Calculated properties

Task: estimate the DFT (r2SCAN) result for tetragonal Fe₄Ge (I4/m) (120° spin spiral).
Answer: DOS near EF (about ±0.4 eV) 0.990 states/eV per atom and maximum local spin moment 2.463 μB

Q: What does HISS give for trigonal Nb₃Mn₈Zn (P3m1) (remark: doubtful: the average over energy may be far from the value at the Fermi level itself, and can even change the other way)?
A: The DOS near EF (about ±0.4 eV) is 0.535 states/eV per atom.

Task: estimate the DFT (r2SCAN) result for monoclinic Sn₄Hg₃PbSe₂Te₆ (Pm).
Answer: DOS near EF (about ±0.4 eV) 0.291 states/eV per atom

Q: What does DFT-LDA give for orthorhombic Sc₆CrIr₅ (Immm)?
A: The DOS near EF (about ±0.4 eV) is 0.567 states/eV per atom, the spin polarization near the Fermi level is -36.18 % and the maximum local spin moment is 2.813 μB.

Task: estimate the hybrid DFT (HSE06) result for monoclinic ScHf₅N₆ (C2/m) (4 GPa).
Answer: DOS near EF (about ±0.4 eV) 0.216 states/eV per atom

Q: What does HISS give for Zr8Ir5RhPd2 (Cm)?
A: The DOS near EF (about ±0.4 eV) is 0.532 states/eV per atom.

Task: estimate the MS-PBEl result for monoclinic Ni₈As₂P (C2/m).
Answer: DOS near EF (about ±0.4 eV) 0.559 states/eV per atom

Q: What does HSEsol give for orthorhombic Ta₆NbMo₅ (Immm)?
A: The DOS near EF (about ±0.4 eV) is 0.706 states/eV per atom.

Q: What does hybrid DFT (HSE06) give for orthorhombic La₄PtSeS₂ (Imma) (Imma ordering, 62% unlike pairs)?
A: The DOS near EF (about ±0.4 eV) is 0.515 states/eV per atom.

Task: estimate the DFT (r2SCAN) result for orthorhombic Hf₅Ga₆ (Cmmm) (same cell size and shape as Ti₅Ga₆).
Answer: DOS near EF (about ±0.4 eV) 0.371 states/eV per atom

Task: estimate the DFT (r2SCAN) result for GdCo2Ge2 (I4/mmm).
Answer: DOS near EF (about ±0.4 eV) 0.579 states/eV per atom and maximum local spin moment 7.184 μB

Task: estimate the DFT (r2SCAN) result for tetragonal ZrNbMn₂ (I4₁/amd) (NSP calculation).
Answer: DOS near EF (about ±0.4 eV) 0.815 states/eV per atom